Task: estimate the transition-state theory on r²SCAN+rVV10 result for the reaction MoO2Cl2 → MoO2Cl* + Cl* at a full inhibitor layer of thiophene (bound by thiophene → C4H3S* + ½ H2; 3.9 per nm²) on bare TiN(100) (1.78 nm² cell, gas at 10 Pa) (remark: not checked against measurements; an unconfirmed saddle; its electronic state is in doubt; other bonds change too; the product can fall back, so it assumes a further step that takes 1 s; with estimated vibrations).
Answer: log10(net TOF / s⁻¹) at 250 °C, without competing reactions 2.9, log10(net TOF / s⁻¹) at 400 °C, without competing reactions 1.1 and log10(net TOF / s⁻¹) at 550 °C, without competing reactions -1.6

Q: What does CCSD(T)//PBE0-D3(BJ) give for the gas-phase reaction MoCp2H2 → MoCpH2 + Cp (remark: not checked against measurements; a ground state's spin is unsure)?
A: The bond-breaking enthalpy at 298 K is 523.9 kJ mol⁻¹.

Task: estimate the r²SCAN result for 3C-SiC (F-43m) with Te on 3.12% of the Si sites (1.5×10²¹ cm⁻³) (periodic array of neutral dopants, at the undoped r2SCAN lattice, site symmetry -43m, no spin-orbit coupling) (remark: not checked against measurements; another form is close in energy, and other methods may prefer it).
Answer: carrier group velocity at the Fermi surface divided by that of the pristine host band, corrected for the array's zone folding 0.96, retained spectral weight (unfolded band, Fermi surface) 84 %, tellurium admixture in the band at the Fermi energy 18 % and projected weight of the undoped band on the atom to be replaced, at the Fermi surface 2.2 %

Task: estimate the ωB97M-V/C-PCM//B3LYP-D4 result for the aqueous cleavage of the Si-Si bond of Si(OH)3-SiH3 (a cluster model of silicon) by HF2⁻ (6 further explicit waters, etchant at 1 mol/L, associative path) (remark: this method missed its lab check).
Answer: G$_{rel}$ of the reactant complex (RC) at 25 °C, with the infinitely separated reactants set to zero 9.2 kJ mol⁻¹, Gibbs free energy change at 25 °C from the separated reactants to transition state 1 (Si-F bond-forming step) 60.6 kJ mol⁻¹, G(adduct intermediate) − G(separated reactants) at 25 °C 49.2 kJ mol⁻¹, free energy of the second transition state (Si–Si bond breaking, 2 hydrogen transfers) with respect to the isolated reactants at 25 °C 65.2 kJ mol⁻¹ and Gibbs free energy change from the separated reactants to the product complex at 25 °C -111.5 kJ mol⁻¹

Q: What does DFT-LDA give for tetragonal P42/nmc Hf$_{0.5}$Zr$_{0.5}$O$_{2}$ with Zn substituting 3.12% of the cation sites and charge-compensating vacancies on 1.56% of the O sites (polar-phase (001) in-plane lattice, ε$_{∥}$ = -2%, this phase in its lowest-energy epitaxial orientation, single quasirandom Zr$_{16}$Hf$_{15}$ZnO$_{63}$ supercell) (remark: not checked against measurements)?
A: The calculated bandgap energy (counting any defect levels) is 3.9 eV.

Q: What does HSE06 at r²SCAN's lattice give for the Zr-H pair (Zr$_{Si}$–H$_{i}$) in alpha-quartz SiO$_{2}$ [P3$_{2}$21] (charge -1, C1 symmetry, local vibrational mode: the highest of 4, mainly a stretch of Zr-H)?
A: The harmonic mode frequency ω (72-site supercell, Brillouin zone sampled at one point) is 1609 1/cm.

Task: estimate the PBE0-D3(BJ)//ωB97X-D3(BJ) result for the complex of TaClF$_{4}$ with SiH$_{2}$ClF formed when TaF$_{5}$ and SiH$_{2}$Cl$_{2}$ exchange ligands in the gas phase (spin-zero state) (remark: not checked against measurements).
Answer: enthalpy change from the free reactants at 298 K -39.9 kJ mol⁻¹

Q: What does transition-state theory with Eckart tunneling on PW6B95-D3(BJ)//ωB97X-D3(BJ) give for the gas-phase protolysis TaF5 + HN(CH3)2 → Ta(N(CH3)2)F4 + HF (remark: the same calculation in ωB97M-V missed its lab check on rates; the pair may be trapped as a complex)?
A: The log10 k at 100 °C (high-pressure limit, k in cm³ molecule⁻¹ s⁻¹) is -19.6, the log10 k at 200 °C (high-pressure limit, k in cm³ molecule⁻¹ s⁻¹) is -18.3, the log10 k at 300 °C (high-pressure limit, k in cm³ molecule⁻¹ s⁻¹) is -17.4 and the log10 k at 400 °C (high-pressure limit, k in cm³ molecule⁻¹ s⁻¹) is -16.7.

Q: What does r²SCAN+rVV10 give for MgCp2 adsorbed on bare monoclinic HfO2(-111) (0.76 intact molecules per nm²) (remark: partly dissociated, with a bond stretched by over 18%)?
A: The minimum C-Hf distance between adsorbate C and surface Hf is 2.54 angstrom, the minimum Mg-O distance between adsorbate Mg and surface O is 1.99 angstrom, the largest-magnitude change in Mg-C bond length on adsorption (signed) is 1.658 angstrom, the maximum change in C–C bond length upon adsorption is -0.033 angstrom and the largest-magnitude change in C-H bond length on adsorption (signed) is 0.013 angstrom.

Task: estimate the harmonic transition-state theory on rev-vdW-DF2 result for the reaction SiCl* + H* → HCl* + Si* on Ru/Si-terminated CsCl-type RuSi(110) (remark: this method missed its lab check on barriers).
Answer: log10 of the site-normalized forward rate constant in s⁻¹ at unit coverages, 200 °C -2.9, log10 of the site-normalized forward rate constant in s⁻¹ at unit coverages, 300 °C -0.1, log10 of the site-normalized forward rate constant in s⁻¹ at unit coverages, 400 °C 1.8 and common logarithm of the rate constant of the back reaction in s⁻¹ per site, at 300 °C and unit coverages 11.8

Task: estimate the RPBE//r²SCAN+rVV10 result for the etch step *Al + *F → AlF(g) (the Al is an adatom, and takes F from the terrace) on NiAl(110) with 1.1 F per nm² on its terrace (periodic surface cell, 0.92 nm² in area) (remark: not checked against measurements; another form of the site takes a further ligand with no barrier).
Answer: activation energy E$_{a}$ 0.04 eV, reverse barrier from the adsorbed products 1.48 eV and overall activation barrier including product desorption (maximum energy increase from any state to a subsequent one) 1.87 eV

Q: What does scalar-relativistic LDA give for a free pair of neutral argon and manganese atoms (ΔE = E$_{pair}$ − ΣE_atom, lowest electronic state identified) (remark: not checked against measurements)?
A: The pair interaction energy at an interatomic distance of 0.2 Å is 8596.1 eV, the pair interaction energy at an interatomic distance of 0.25 Å is 5404.0 eV, the pair interaction energy at an interatomic distance of 0.3 Å is 3537.9 eV, the pair interaction energy at an interatomic distance of 0.35 Å is 2394.1 eV, the pair interaction energy at an interatomic distance of 0.4 Å is 1663.4 eV and the pair interaction energy at an interatomic distance of 0.45 Å is 1193.3 eV.